Q: What does r²SCAN give for the (100) face of orthorhombic Zn2PdCaGe (Imm2, #44) (d_slab = 6.2 Å) (remark: doubtful: the cell's symmetry or starting geometry may have kept it from a lower structure)?
A: The γ_surf is 1.04 J/m^2.

Task: estimate the PET-OMat-S (machine-learned potential) result for the (010) face of orthorhombic Al2Ca3Si2 (Immm, #71) (d_slab = 11.1 Å).
Answer: γ_surf 0.77 J/m^2

Task: estimate the MEAM (force field) result for the (10-11) face of rhombohedral Co6Ti7 (R-3m, #166) (d_slab = 4.2 Å) (remark: doubtful: this method may have relaxed the cell to another structure than the given one).
Answer: γ_surf 2.53 J/m^2

Task: estimate the PBEsol+D3 result for the (010) face of monoclinic BaCF (C2/m, #12) (d_slab = 6.5 Å) (remark: doubtful: it includes the strain energy of another functional's geometry).
Answer: γ_surf 0.69 J/m^2

Q: What does HSE12 give for the (110) face of monoclinic ZrTl2Br6 (C2/m, #12) (d_slab = 11.9 Å) (remark: doubtful: it includes the strain energy of another functional's geometry)?
A: The γ_surf is 0.02 J/m^2.

Task: estimate the r²SCAN result for the (10-10) face of rhombohedral GaAg2Ca (R-3m, #166) (d_slab = 3.9 Å).
Answer: γ_surf 0.90 J/m^2

Q: What does GGA-PBEsol give for the (110) face of tetragonal CoRu3WSi5 (P4mm, #99) (d_slab = 6.2 Å)?
A: The γ_surf is 1.72 J/m^2.

Task: estimate the HSE result for the (100) face of orthorhombic CuSrO2 (Cmcm, #63) (d_slab = 5.4 Å) (remark: doubtful: it includes the strain energy of another functional's geometry).
Answer: γ_surf 1.07 J/m^2